formula	space group	case	theory	result
tetragonal LaOI (lanthanum oxyiodide)	P4/nmm	temperature: 300	Boltzmann equation in PET-MAD (on a structure that the potential relaxed and DFT didn't)	phonon MFP at 50% of cumulative κ_L at 300 K from the Boltzmann transport equation with an MLIP 12.7 nm
rhombohedral HfSe₂ (hafnium diselenide)	R3̄m	temperature: 300	Boltzmann equation in PET-OMAD (on a structure that the potential relaxed and DFT didn't)	phonon MFP at 50% of cumulative κ_L at 300 K from the Boltzmann transport equation with an MLIP 57.3 nm
hexagonal AuCo₂NaO₄	P6̄m2	temperature: 300	Boltzmann equation in PET-MAD, on a structure that the potential relaxed and DFT didn't	phonon MFP at 50% of cumulative κ_L at 300 K from the Boltzmann transport equation with an MLIP 34.0 nm
columbite titanium dioxide	-	temperature: 300	Boltzmann equation in PET-MAD (on a structure that the potential relaxed and DFT didn't)	phonon MFP at 50% of cumulative κ_L at 300 K from the Boltzmann transport equation with an MLIP 12.8 nm
rhombohedral CdP₂Rb₄	R3̄m	temperature: 300	Boltzmann equation in PET-MAD (on a structure that the potential relaxed and DFT didn't)	phonon MFP at 50% of cumulative κ_L at 300 K from the Boltzmann transport equation with an MLIP 13.3 nm
BiRhTe	P213	temperature: 300, grain: 50	Boltzmann equation in PET-MAD (on a structure that the potential relaxed and DFT didn't)	phonon MFP at 50% of cumulative κ_L at 300 K from the Boltzmann transport equation with an MLIP 128.2 nm; mean LTC in 50 nm grains at 300 K from Boltzmann transport calculations using a machine-learned force field 3.3 W m-1 K-1
cubic NiPbTh	F4̄3m	temperature: 300	Boltzmann equation in PET-MAD (on a structure that the potential relaxed and DFT didn't)	phonon MFP at 50% of cumulative κ_L at 300 K from the Boltzmann transport equation with an MLIP 18.7 nm
LuZnAsO	P4/nmm	temperature: 300	Boltzmann equation in PET-OMat (on a structure that the potential relaxed and DFT didn't)	phonon MFP at 50% of cumulative κ_L at 300 K from the Boltzmann transport equation with an MLIP 6.5 nm
tetragonal AsLaOZn	P4/nmm	temperature: 300	Boltzmann equation in PET-MAD (on a structure that the potential relaxed and DFT didn't)	phonon MFP at 50% of cumulative κ_L at 300 K from the Boltzmann transport equation with an MLIP 24.0 nm
rhombohedral CaLa₂O₂Se₂	R3̄m	temperature: 300	Boltzmann equation in PET-MAD (on a structure that the potential relaxed and DFT didn't)	phonon MFP at 50% of cumulative κ_L at 300 K from the Boltzmann transport equation with an MLIP 23.5 nm
Au2ScInS4	P2/m	temperature: 300	Boltzmann equation in PET-MAD (on a structure that the potential relaxed and DFT didn't)	phonon MFP at 50% of cumulative κ_L at 300 K from the Boltzmann transport equation with an MLIP 81.3 nm
rhombohedral KLi₃Se₄Ti	R3m	temperature: 300	Boltzmann equation in PET-MAD (on a structure that the potential relaxed and DFT didn't)	phonon MFP at 50% of cumulative κ_L at 300 K from the Boltzmann transport equation with an MLIP 27.5 nm
tetragonal K₂Na₄S₃	I4/mmm	temperature: 300	Boltzmann equation in PET-MAD (on a structure that the potential relaxed and DFT didn't)	phonon MFP at 50% of cumulative κ_L at 300 K from the Boltzmann transport equation with an MLIP 10.9 nm
KNa3S4	P-6m2	temperature: 300	Boltzmann equation in PET-MAD (on a structure that the potential relaxed and DFT didn't)	phonon MFP at 50% of cumulative κ_L at 300 K from the Boltzmann transport equation with an MLIP 5.1 nm
trigonal SSeSn	P3̄m1	temperature: 300	Boltzmann equation in PET-MAD, on a structure that the potential relaxed and DFT didn't	phonon MFP at 50% of cumulative κ_L at 300 K from the Boltzmann transport equation with an MLIP 30.9 nm
orthorhombic NaNi₃Sb₃Ti₂	Imm2	temperature: 300	Boltzmann equation in PET-OMat (on a structure that the potential relaxed and DFT didn't)	phonon MFP at 50% of cumulative κ_L at 300 K from the Boltzmann transport equation with an MLIP 38.4 nm
Bi2Te3	C2/m	temperature: 300	Boltzmann equation in PET-OMAD (on a structure that the potential relaxed and DFT didn't)	phonon MFP at 50% of cumulative κ_L at 300 K from the Boltzmann transport equation with an MLIP 15.2 nm
orthorhombic BiCaRb	Pnma	temperature: 300	Boltzmann equation in PET-MAD (on a structure that the potential relaxed and DFT didn't)	phonon MFP at 50% of cumulative κ_L at 300 K from the Boltzmann transport equation with an MLIP 19.4 nm
rhombohedral AuLaO₂	R3̄m	temperature: 300	Boltzmann equation in PET-MAD (on a structure that the potential relaxed and DFT didn't)	phonon MFP at 50% of cumulative κ_L at 300 K from the Boltzmann transport equation with an MLIP 51.8 nm
monoclinic AgNaO₄Rh₂	P2/m	temperature: 300	Boltzmann equation in PET-MAD (on a structure that the potential relaxed and DFT didn't)	phonon MFP at 50% of cumulative κ_L at 300 K from the Boltzmann transport equation with an MLIP 8.5 nm
monoclinic AsO₃Th₂	C2/m	temperature: 300	Boltzmann equation in PET-MAD (on a structure that the potential relaxed and DFT didn't)	phonon MFP at 50% of cumulative κ_L at 300 K from the Boltzmann transport equation with an MLIP 20.6 nm